Compound, Functional, Largest local spin magnetic moment μ_spin [μB]
huntite-type Al3B4DyO12, TASK, 4.800